Relaxed structures from a DFT study of the aqueous cleavage of the Hf-O bond of Hf(OH)3-OZr(OH)3 (a cluster model of doped or mixed HfO2) by HF; 3 further explicit waters

They can include metastable forms and fragments. Learned potentials proposed many of the starting structures.

An intermediate (1 F, 13 H, 1 Hf, 10 O and 1 Zr atoms, singlet), relaxed in B3LYP-D4 in a continuum of water:
26
pbc="F F F"
O 0.189 0.461 -2.242
Zr -1.439 -0.189 -1.167
O -0.48 -2.222 -1.711
O -3.166 -1.131 -1.604
O -0.844 -0.379 0.67
Hf 0.516 0.582 1.815
O 1.814 -0.998 1.802
O 1.582 1.268 -0.142
O -0.353 0.331 3.621
F 1.754 2.011 2.547
O -2.125 1.725 -0.854
O -0.797 2.399 1.31
O 1.838 -2.462 -0.461
H 0.652 -0.102 -2.878
H 2.554 -2.108 -1.01
H -3.325 -1.771 -2.312
H 2.672 -0.973 2.247
H 1.153 0.993 -1.009
H -1.071 -0.299 3.773
H 1.762 2.217 -0.216
H -2.414 2.364 -1.52
H -1.338 2.278 0.465
H -0.391 3.278 1.266
H -1.008 -3.01 -1.505
H 1.852 -1.914 0.373
H 0.41 -2.347 -1.258

An intermediate (1 F, 13 H, 1 Hf, 10 O and 1 Zr atoms, singlet), relaxed in B3LYP-D4 in a continuum of water:
26
pbc="F F F"
O 0.461 -1.603 -2.75
Zr -0.308 -0.465 -1.257
O -1.541 -2.434 -0.93
O -1.867 0.218 -0.056
O 0.977 -0.73 0.192
Hf 1.566 0.202 1.891
O 3.556 -0.04 1.632
O 1.525 2.077 0.565
O 1.329 -1.331 3.201
F 1.723 1.671 3.298
O 0.469 1.398 -1.703
O -0.665 0.672 2.182
O -1.959 -0.011 -2.925
H 0.006 -2.19 -3.367
H -1.68 0.024 -3.854
H -2.783 -0.089 -0.065
H 4.238 0.368 2.183
H 1.106 1.94 -0.347
H 0.47 -1.567 3.575
H 1.159 2.895 0.933
H 0.028 2.032 -2.284
H -1.233 0.525 1.349
H -0.913 1.533 2.551
H -1.112 -3.28 -1.137
H -2.561 0.74 -2.798
H -1.99 -2.556 -0.078

The products' complex (1 F, 13 H, 1 Hf, 10 O and 1 Zr atoms, singlet), relaxed in B3LYP-D4 in a continuum of water:
26
pbc="F F F"
O 1.022 -0.3 1.731
Zr 2.373 0.822 0.293
O 3.549 1.715 -0.986
O 0.814 2.142 0.242
O 2.009 -0.886 -0.783
Hf -2.318 -0.816 -0.549
O -1.003 -1.581 0.886
O -1.606 1.216 0.171
O -0.413 -0.676 -1.759
F -2.992 0.036 -2.255
O -2.892 -2.65 -1.141
O 3.635 0.916 1.861
O -3.93 -0.418 0.597
H 0.774 0.134 2.561
H 4.073 2.14 -1.672
H 0.9 2.96 -0.27
H -0.799 -2.526 0.901
H 0.193 -0.819 1.399
H 0.521 -0.78 -1.387
H 2.605 -1.105 -1.515
H -2.085 1.646 0.895
H -0.359 -0.088 -2.526
H -0.656 1.575 0.187
H 3.463 0.448 2.691
H -2.779 -3.492 -0.681
H -4.1 0.385 1.108

The reactants' complex (1 F, 13 H, 1 Hf, 10 O and 1 Zr atoms, singlet), relaxed in B3LYP-D4 in a continuum of water:
26
pbc="F F F"
O 2.261 -2.225 2.251
Zr 0.921 -1.431 0.994
O 1.906 -2.229 -0.805
O -0.857 -2.261 0.518
O 1.019 0.312 0.197
Hf -0.357 1.742 -0.342
O 0.843 3.363 -0.248
O -1.882 2.736 -1.241
O -1.057 1.752 1.613
F 1.362 -1.065 -2.861
O -1.831 -0.07 -0.688
O 0.312 1.141 -2.409
O -0.06 -0.348 2.709
H 3.081 -1.83 2.581
H 1.678 -1.757 -1.72
H -1.348 -2.958 0.975
H 1.702 3.354 0.196
H -0.257 1.364 -3.16
H -1.954 2.039 1.832
H -2.624 2.457 -1.791
H -2.763 0.129 -0.514
H -1.637 -0.939 -0.243
H 0.741 0.228 -2.603
H -0.635 -0.812 3.336
H 1.986 -3.183 -0.957
H -0.548 0.49 2.381
